Simulation summary

| Crystal | Space group | Case | Method | Remark | Result |
|---|---|---|---|---|---|
| H interstitial defect in amorphous InGaZnO4, cooling rate = 270 K/ps | - | structure 5, 168 atoms per cell | DD-PBE0 + transition-state theory with r²SCAN prefactors | a learned potential made the glass; the activation energy is too high, to judge by measurements | log10 of the defect's diffusivity in cm²/s (charge +1, at 100 °C) -14.0; log10 of the defect's diffusivity in cm²/s (charge +1, at 200 °C) -11.5; log10 of the defect's diffusivity in cm²/s (charge +1, at 300 °C) -9.9; log10 of the defect's diffusivity in cm²/s (charge +1, at 400 °C) -8.7 |
| CNb | Fm-3m | vacancy-mediated Zn diffusion, C-site species + V_C pair, chemical-potential range cut off by elemental precipitation or spontaneous vacancies, stability against other compounds not imposed | optB86b-vdW on r²SCAN geometries | the same calculation in r2SCAN missed its lab check; diffusion in real samples may be far faster | activation energy of diffusion with equilibrium vacancies (Nb-rich) 2.77 eV; activation energy of diffusion with equilibrium vacancies (C-rich) 2.89 eV |
| the reaction Al(CH3CH(CH2)CH3)2(EtCp)* → Al(CH3CH(CH2)CH3)(EtCp)* + CH3CH(CH2)CH3* on Al/Ru-terminated RuAl(110) | - | - | RPBE//rev-vdW-DF2 | - | energy of the transition state relative to the gas-phase reactant -0.31 eV |
| N substituting for O near the a-Al2O3/a-InGaZnO4 interface | - | distance from interface 1 into the amorphous InGaZnO4: 6.5 Å | r2SCAN | one site in one model; a metastable level in HSE06; the glass itself may hold the carrier; includes a wider rearrangement of the stack; a lower state of another sort isn't counted; an unsure charge correction; its depth differs with its charge; the same calculation in HSE06 missed its lab check | transition level above valence band of amorphous InGaZnO4 (+5/+4) 1.33 eV |
| amorphous gallium-zinc oxide (1:5 Ga:Zn) | - | Zn atom (bonded to 4 O; 3.60 Å from the defect) at an O vacancy holding one H (charge +1; as H on metal; the missing O was bonded to 1 Ga and 2 Zn; nearest metals Ga at 1.8 Å, Zn at 1.9 Å, Zn at 2.4 Å, Zn at 3.3 Å and Zn at 3.6 Å) | r2SCAN | such values missed their lab check; a learned potential made the glass | quadrupole coupling C_Q of ⁶⁷Zn 16.7 MHz; field-gradient asymmetry η 0.19 |
| Au diffusion along the Cu(111)/Ti-terminated TiN(111) coincidence interface | - | domain-matched at 4:3 surface unit cells, 30° twist, TiN carrying strains of -2.4% and -2.4% | r2SCAN | this method missed its lab check; an idealized interface; may depend on the cell's width | activation energy in the easiest direction minus the bulk's -0.33 eV; activation energy in the easiest direction minus the bulk's, plus the segregation energy -0.55 eV |
| cuprite (Cu2O) | - | Pd_i defect, in the lowest-energy configuration along its migration path | DD-r²SCAN | a rival form or path lies close; not checked against measurements | lowest principal value of the elastic dipole (positive if it expands the crystal) (charge 0) 5.1 eV; middle principal value of the elastic dipole (positive if it expands the crystal) (charge 0) 6.2 eV; highest principal value of the elastic dipole (positive if it expands the crystal) (charge 0) 10.8 eV |
| AsGa | - | Os_Ga defect, M_tot = 0 μ_B at q = +1, M_tot = 1 μ_B at q = 0 | DD-r²SCAN + one-dimensional multiphonon theory with HSE06 coupling | other routes probably dominate; such values missed their lab check badly, and real capture can be far faster | direct multiphonon capture cross-section at 300 K (hole capture at charge 0) 6e-23 cm² |
| bare Ru(10-10) | - | ordered monolayer of the phosphonic acid C4H11O3P (R-PO(OH)2 → RPO3H* + ½ H2, R = butyl), 3.49 molecules per nm², 2 per cell | optB88-vdW on rev-vdW-DF2 geometries | not checked against measurements | reaction energy per molecule (from the uncoated surface and the gas, negative if favourable) -2.81 eV |
| reconstructed bare monoclinic HfO2(001) with O then replaced by S at 8.5 per nm² | - | recoil ejection of HfS4 from the surface, kick along the outward normal to the entire HfS4 group with the ligands it shares with neighbours, 2 Hf–O and 7 S–Hf surface bonds, Hf 1.38 Å beneath the top atom, cell area 1.06 nm², 0 K | r²SCAN molecular dynamics | not checked against measurements | outward kinetic energy left to the HfS2 once it has escaped (estimated after a recoil of 17.59 eV) 0.55 eV; outward kinetic energy left to the HfS2 once it has escaped (estimated after a recoil of 28.92 eV) 11.77 eV |
| β-Si3N4(0001) with 6.0 NH2 and 6.0 NH per nm² | - | reaction N-H* + PO(OMe)3 → N-PO(OMe)2* + MeOH (first ligand exchange), 1.50 nm² cell | r²SCAN+rVV10 | - | zero-point correction to the activation barrier (from the adsorbed state) -0.05 eV; zero-point correction to the transition-state energy (relative to the separated reactants) -0.04 eV; zero-point correction to the adsorption energy before reaction 0.01 eV; zero-point correction to the reaction energy (from the separated reactants to the separated products) -0.06 eV |
| ZnO (P63mc) with B on 1.39% of the Zn sites (5.9×10²⁰ cm⁻³) | - | periodic array of neutral dopants, at the undoped r2SCAN lattice, no spin-orbit coupling | TASK on r²SCAN geometries | not checked against measurements | Fermi level above the conduction band edge (undoped host with as many electrons in jellium) 0.793 eV |
| an O vacancy near the interface of Hf0.5Zr0.5O2/SiO2 on Si(001) | - | 1.1 Å into the amorphous Hf0.5Zr0.5O2 from interface 2, the first interface of SiO2 with Hf0.5Zr0.5O2, at a site bonded to 1 Hf + 2 Zr | r2SCAN | one site in one model; not converged with the cell's size; a lower structure may be missing; the same calculation in HSE06 missed its lab check | transition level above valence band of Si (+2/0) 0.63 eV |
| amorphous indium-gallium oxide (1:2 In:Ga) | - | In atom (neighbours O at 2.11, 2.14, 2.20, 2.24 and 2.32 Å; H at 1.87 Å; nearest metal Ga at 3.02 Å; 1.87 Å from the defect) at an O vacancy with one H 2.5 Å away (charge 0; as H on metal; the missing O was bonded to 1 In and 3 Ga; the metals nearest to the vacant site are Ga at 1.8 Å, Ga at 2.0 Å, Ga at 2.3 Å, In at 2.6 Å and Ga at 3.2 Å) | HSE06 on r²SCAN geometries | a learned potential made the glass; this form is never the stable one in HSE06 | net s spin on the atom (in its PAW sphere) -0.002 electrons; net p spin on the atom (in its PAW sphere) 0.000 electrons; net d spin on the atom (in its PAW sphere) 0.002 electrons |
| single Si adatom on clean RuO2(110) | - | - | RPBE | not checked against measurements; the slab's magnetism may be an artefact | adsorption energy from the free atom (negative if bound) -5.088 eV |
| CH3F* → CH3* + F* on Al/Cu-terminated θ-CuAl2(101) | - | - | rev-vdW-DF2 | this method missed its lab check | activation barrier from the adsorbed reactant 0.41 eV; energy of the transition state relative to the gas-phase reactant 0.19 eV |